Simulation summary

Within PET-OMAD-S+D3(BJ) (machine-learned potential), Li4ZnN2 (R-3m) is found to have a bulk modulus of 78 GPa.
The (110) face of Po1 Sn1 (F-43m, no. 216) (7.6 Å thick film) was studied in HSE12, where its calculated smallest direct gap equals 1.234 eV.
Within r2SCAN, the (110) face of La1 Pd1 Ru1 Y1 (F-43m, no. 216) (4.9 Å thick film) is found to have a surface energy of 0.9 J/m2.
Within PBEsol, InAlB4N6 (P3m1) is found to have an energy of formation of -0.6 eV/atom.
Within OFR2, an As atom occupying an O lattice site (3-fold site) in M-yttrium orthotantalate (1 out of 16) (remark: doubtful: differences from other cells or methods may come from unequal k-meshes, smearings or other settings) is found to have a largest spin moment on one atom of 0.238 μB.
The neutral Li interstitial in B2 F8 V1 (C2/m, no. 12) (33-atom supercell, referenced to the pure elements) was studied in HSE06+D3(BJ) (remark: doubtful: it includes the strain energy of another functional's geometry), where its defect formation energy equals 0.2 eV.
Within PBEsol, Sb substituting for Mg in Mg2PN3 (Cmc21) (6.25% Sb) is found to have a calculated gap between filled and empty levels of 0.354 eV.
Within MS1, the (11-20) face of Pb2 S1 Sn1 Te2 (P3m1, no. 156) (8.8 Å thick film) (remark: doubtful: it includes the strain energy of another functional's geometry) is found to have a surface energy of 0.2 J/m2.